DFT results

compound & system & functional & avg. d(Cr–O_ligand) [Å] & average chromium–hydroxide bond distance [Å] & average Cr–OH₂ bond length [Å] & number of hydrogen bonds donated to outer-sphere water molecules & number of H-bonds accepted from outer-shell waters \\
\hline
[Cr(HO2)(OH)(H2O)4]⁺ dissolved in water & octahedral, quartet, ligand bound by 1 O, protonated at O; ligand, in any protonation state: peroxide & B3LYP-D4/C-PCM with 12 explicit outer waters & 1.936 & 1.940 & 2.029 & 8 & 5 \\